First-principles data

| crystal | space group | system | method | remark | result |
|---|---|---|---|---|---|
| orthorhombic CaO8TeZr2 | Cmmm | +3% biaxial strain parallel to (001), zero out-of-plane strain | r2SCAN+rVV10 | - | strain energy 27.06 meV/atom; mean biaxial stress (tension positive) 10.57 GPa |
| zinc-blende cadmium selenide | F-43m | ε_[111] = -1.5%, uniaxial | DFT (PBEsol) | - | strain energy 1.178 meV/atom; σ (uniaxial, tension positive) -0.862 GPa |
| tetragonal Bi2Ca2SSr2 | I4/mmm | ε_[001] = -3%, uniaxial | AM05 | - | strain energy 8.084 meV/atom; σ (uniaxial, tension positive) -2.660 GPa |
| rhombohedral ordered Sn0.6Si0.3Ge0.1 | R3m | ε_[11-20] = -1%, uniaxial | r2SCAN meta-GGA | - | strain energy 0.641 meV/atom; σ (uniaxial, tension positive) -0.815 GPa |
| Ge2SeTe | R3m | +3% biaxial strain in the (0001) plane | r2SCAN+rVV10 | - | strain energy 12.17 meV/atom; mean biaxial stress (tension positive) 2.407 GPa |
| trigonal Hf2Te6Ti | P-3m1 | +2% biaxial strain parallel to (0001), zero out-of-plane strain | rVV10 | doubtful | strain energy 7.085 meV/atom |
| tetragonal HfIn4Ta | P4/mmm | (001) plane strained biaxially by -2% | MACE-MPA-0 (machine-learned potential) | - | strain energy 9.382 meV/atom; mean biaxial stress (tension positive) -3.527 GPa |
| rhombohedral ordered Ga0.5Al0.5BN2 | R3m | (0001) plane strained biaxially by -0.5% | LAK | - | strain energy 1.107 meV/atom; mean biaxial stress (tension positive) -2.942 GPa |
| tetragonal B5N4P | I-4 | ε_[001] = +2.4%, uniaxial | r2SCAN meta-GGA | - | strain energy 7.124 meV/atom; σ (uniaxial, tension positive) 14.07 GPa |
| Ge2S3Se | Pm | +2% biaxial strain in the (100) plane | rVV10 | - | strain energy 7.517 meV/atom; mean biaxial stress (tension positive) 2.725 GPa |
| Mg2SeTe | R-3m | +1% uniaxial strain along [1-100], other dimensions held | PET-OMat-S (machine-learned potential) | - | strain energy 0.709 meV/atom; σ (uniaxial, tension positive) 0.957 GPa |
| tetragonal zinc silicon nitride (ZnSiN2) | I-42d | (110) plane strained biaxially by +2% | PET-OMat-S (machine-learned potential) | - | strain energy 10.20 meV/atom; mean biaxial stress (tension positive) 7.574 GPa |